Simulation summary

PBEsol+D3(BJ) predicts that post-perovskite CaO$_3$Sn has a formation energy of -2.5 eV per atom.
DFT (LDA) gives Hf$_5$S in C2/m (remark: doubtful: it includes the strain energy of another functional's geometry) a formation energy of -0.3 eV per atom.
DFT (r2SCAN) predicts that Al$_4$H$_4$SSe$_3$ in P1 (remark: doubtful: it includes the strain energy of another functional's geometry) has a formation energy of -0.6 eV per atom.
DFT-PBEsol predicts that AlHfInZr in P4mm has a formation energy of -0.4 eV per atom.
DFT (r2SCAN) predicts that Zr2NiZn in P4/mmm has a formation energy of -0.3 eV per atom.
rVV10 predicts that GaNiRuZn in F$\bar{4}$3m has a formation energy of -0.2 eV per atom.
r2SCAN+D3(BJ) predicts that S$_4$SnV in R3m has a formation energy of -0.6 eV per atom.
r2SCAN+rVV10 gives kesterite-type Cu$_2$GeMnS$_4$ a formation energy of -0.7 eV per atom.
SOGGA11 gives CdSnTe$_4$Tl$_2$ in I$\bar{4}$2m a formation energy of -0.3 eV per atom.
DFT-PBEsol gives xenotime YPO4 in I41/amd a formation energy of -3.2 eV per atom.
hybrid DFT (HSE06) gives A15 AuZr$_3$ a formation energy of -0.4 eV per atom.
DFT-PBEsol predicts that C$_2$Ge$_3$Sn$_5$ in Cm has a formation energy of 0.5 eV per atom.
hybrid DFT (HSE06) predicts that WNbSiN in Pmm2 (remark: doubtful: it includes the strain energy of another functional's geometry) has a formation energy of -0.2 eV per atom.
PET-MAD-S 1.6 (machine-learned potential) gives In3AsSb2 in Imm2 a formation energy of -0.3 eV per atom.
DFT (r2SCAN) predicts that CoSi2Al6 in P-62m has a formation energy of -0.1 eV per atom.
DFT (r2SCAN) gives AlC$_2$CsO$_3$S$_3$ in P1 a formation energy of -1.2 eV per atom.